DFT results

Formula; Symmetry; Method; Result
Rb₃Tl(SeO₄)₂; P3̄m1, trigonal; r²SCAN + spin-orbit coupling; "valence spin splitting 0.00 meV; valence spin splitting coefficient α 0.00 eV Å; conduction spin splitting 0.00 meV; conduction spin splitting coefficient α 0.00 eV Å"
BaCd2O3; Pmmn; r²SCAN + spin-orbit coupling; "valence spin splitting 0.00 meV; valence spin splitting coefficient α 0.00 eV Å; conduction spin splitting 0.00 meV; conduction spin splitting coefficient α 0.00 eV Å"
C₁₀H₁₃BrO₄S; P1̄, triclinic; r²SCAN + spin-orbit coupling; "valence spin splitting 0.00 meV; valence spin splitting coefficient α 0.00 eV Å; conduction spin splitting 0.00 meV; conduction spin splitting coefficient α 0.00 eV Å"
K₃CoRh₂Se₆; C2/m, monoclinic; r²SCAN + spin-orbit coupling; "valence spin splitting 0.00 meV; valence spin splitting coefficient α 0.00 eV Å; conduction spin splitting 0.00 meV; conduction spin splitting coefficient α 0.00 eV Å"
Rb4AuOBr; I4mm; r²SCAN + spin-orbit coupling; "valence spin splitting 0.00 meV; conduction spin splitting 2 meV; conduction spin splitting coefficient α 0.13 eV Å"
PaOSeCl; R3m, rhombohedral; r²SCAN + spin-orbit coupling; "valence spin splitting 0.00 meV; conduction spin splitting 220 meV"
RbPbRhF₆; Imma, orthorhombic; r²SCAN + spin-orbit coupling; "valence spin splitting 0.00 meV; valence spin splitting coefficient α 0.00 eV Å; conduction spin splitting 0.00 meV; conduction spin splitting coefficient α 0.00 eV Å"
Ca₂MgV₂O₈·2H₂O; P1̄, triclinic; r²SCAN + spin-orbit coupling; "valence spin splitting 0.00 meV; valence spin splitting coefficient α 0.00 eV Å; conduction spin splitting 0.00 meV; conduction spin splitting coefficient α 0.00 eV Å"